First-principles data

Q: What does PBE0-D3(BJ)//ωB97X-D3(BJ) give for gaseous RuI(CO)2 (name: dicarbonyliodoruthenium) (remark: not checked against measurements)?
A: The ionization energy without geometry relaxation is 8.76 eV, the adiabatic ionization potential is 8.41 eV and the AEA is 2.67 eV.

Q: What does ωB97M-V//ωB97X-D3(BJ) give for gaseous FeCl2(CO)3 (name: tricarbonyldichloroiron) (remark: not checked against measurements; a ground state's spin is unsure)?
A: The ionization energy without geometry relaxation is 9.21 eV, the adiabatic ionization potential is 8.87 eV and the EA_v is 1.45 eV.

Task: estimate the PBE0-D3(BJ)//ωB97X-D3(BJ) result for gaseous SiCl3(OSiMe3) (name: trichloro(trimethylsiloxy)silane) (remark: not checked against measurements).
Answer: ionization energy without geometry relaxation 10.22 eV, adiabatic ionization potential 9.45 eV, AEA 0.43 eV and vertical detachment energy of the anion 2.70 eV

Task: estimate the B2GP-PLYP-D3(BJ)//ωB97X-D3(BJ) result for gaseous SiMe2Ph (name: dimethyl(phenyl)silicon) (remark: not checked against measurements).
Answer: ionization energy without geometry relaxation 6.75 eV, adiabatic ionization potential 5.81 eV, EA_v 0.61 eV, AEA 1.09 eV and vertical detachment energy of the anion 1.60 eV

Task: estimate the r²SCAN-D4//ωB97X-D3(BJ) result for gaseous TiCl3(OEt) (name: trichloro(ethoxo)titanium) (remark: not checked against measurements).
Answer: ionization energy without geometry relaxation 10.35 eV, EA_v 1.06 eV, AEA 1.77 eV and vertical detachment energy of the anion 2.24 eV

Q: What does B2GP-PLYP-D3(BJ)//ωB97X-D3(BJ) give for gaseous TaOCl (name: chlorooxotantalum) (remark: not checked against measurements; a ground state's spin is unsure; lacks the spin-orbit correction)?
A: The ionization energy without geometry relaxation is 7.88 eV, the adiabatic ionization potential is 7.76 eV, the EA_v is 1.56 eV and the AEA is 1.72 eV.

Q: What does CCSD(T)//ωB97X-D3(BJ) give for gaseous YO (name: yttrium monoxide) (remark: not checked against measurements)?
A: The ionization energy without geometry relaxation is 6.13 eV, the adiabatic ionization potential is 6.12 eV, the EA_v is 1.32 eV, the AEA is 1.37 eV and the vertical detachment energy of the anion is 1.39 eV.

Q: What does PBE0-D3(BJ)//ωB97X-D3(BJ) give for gaseous tBuNH2 (name: tert-butylamine)?
A: The ionization energy without geometry relaxation is 9.10 eV and the adiabatic ionization potential is 8.35 eV.

Q: What does ωB97M-V//ωB97X-D3(BJ) give for gaseous Rh(NH2)2 (name: diamidorhodium) (remark: not checked against measurements; spin-contaminated)?
A: The ionization energy without geometry relaxation is 7.97 eV.

Q: What does B2GP-PLYP-D3(BJ)//ωB97X-D3(BJ) give for gaseous B(OEt)2 (name: diethoxoboron) (remark: not checked against measurements)?
A: The ionization energy without geometry relaxation is 7.73 eV, the adiabatic ionization potential is 5.63 eV, the EA_v is -0.12 eV, the AEA is 0.37 eV and the vertical detachment energy of the anion is 0.75 eV.

Q: What does B2GP-PLYP-D3(BJ)//ωB97X-D3(BJ) give for gaseous Mo(O2CH) (name: (formato)molybdenum) (remark: not checked against measurements)?
A: The ionization energy without geometry relaxation is 7.49 eV, the adiabatic ionization potential is 6.71 eV and the EA_v is 0.65 eV.

Q: What does B2GP-PLYP-D3(BJ)//ωB97X-D3(BJ) give for gaseous MoCl5(SMe2) (name: pentachloro(dimethyl sulfide)molybdenum) (remark: not checked against measurements)?
A: The ionization energy without geometry relaxation is 8.18 eV, the EA_v is 3.37 eV, the AEA is 3.67 eV and the vertical detachment energy of the anion is 3.77 eV.